Calculated properties

Cl1 Cs2 H1 O1 [P21/m] (with the lattice vectors of Rb2HOCl) was studied in hybrid DFT (HSE06), where its calculated smallest direct gap equals 5.843 eV.
Br1 H1 S1 Tl2 [P21/m] (under uniaxial strain of -1% in the [100] direction) was studied in hybrid DFT (HSE06), where its calculated smallest direct gap equals 2.504 eV.